{"compound": "amorphous InGaZnO4 with a low mass density of 4.75 g cm⁻³", "system": "O atom (bonded to 1 In, 1 Ga and 1 Zn; 2.46 Å from the defect) at interstitial H (charge +1; as a hydroxyl; nearest metals Zn at 2.4 Å, Zn at 2.4 Å, Ga at 2.7 Å, In at 2.9 Å and Zn at 3.4 Å)", "method": "LAK on r2SCAN geometries", "remark": "such values missed their lab check; a learned potential made the glass", "¹⁷O quadrupolar coupling constant C_Q [MHz]": 4.81}